Crystal; Symmetry; Case; Method; Result
PuCl3; P6_3/m, no. 176; biaxially strained by +1.5% in the (0001) plane; SOGGA; "largest spin moment on one atom 4.999 μB; energy relative to the unstrained cell 1.506 meV/atom; mean in-plane stress, positive in tension 0.718 GPa"
In4AlP5; R3m, no. 160; -; BEEF-vdW; volume 25.5 Å³ per atom